{"compound": "Fe-Ni compound FeNi8", "space_group": "C2/m, No. 12", "method": "DFT (PBEsol)", "average transport spin polarization P (phonon scattering only) [%]": 90, "phonon-limited current spin polarization P, maximized over direction [%]": 91, "abs(mean current spin polarization), e–ph scattering only [%]": 90, "minimum eigenvalue of the electron-phonon resistivity tensor ρ_e-ph at 300 K [uOhm cm]": 1.92}
{"compound": "CsI2Cl5", "space_group": "P2_1, No. 4", "method": "r²SCAN+rVV10", "compression modulus [GPa]": 12}
{"compound": "iron cobalt silicide (FeCo2Si6)", "space_group": "Cmcm, No. 63", "system": "(170) surface plane, spin-unpolarized", "method": "r2SCAN meta-GGA", "surface energy σ [J m⁻²]": 1.83}
{"compound": "lanthanum rhodium boride (LaRh2B2)", "space_group": "Fddd, No. 70", "method": "r2SCAN meta-GGA", "total magnetic moment per atom [Bohr magnetons per atom]": 0.00}
{"compound": "NaTaO2", "space_group": "P63/mmc", "method": "HSE06 hybrid DFT", "calculated VBM–CBM gap [eV]": 2.37}
{"compound": "Ni2Ge3O8", "space_group": "C2/m, No. 12", "system": "temperature: 300", "method": "Boltzmann equation in the hybrid HSE06", "remark": "without scattering by spins", "average κ_L at 300 K (HSE06, BTE) [W/m·K]": 17.19, "lattice thermal conductivity along the least conductive direction at 300 K (BTE, HSE06) [W/m·K]": 12.69, "κ_L,max/κ_L,min at 300 K (HSE06, BTE)": 1.70}
{"compound": "NbW5B3", "space_group": "Ima2", "method": "r²SCAN+rVV10", "compression modulus [GPa]": 327}
{"compound": "magnesium scandium chromium sulfide (MgScCrS4)", "space_group": "Imma, No. 74", "method": "r2SCAN meta-GGA", "maximum on-site magnetic moment [Bohr magnetons]": 2.79, "magnetisation μ_0M [T]": 0.00, "E(lowest non-FM order) − E(FM) [meV per magnetic atom]": -5}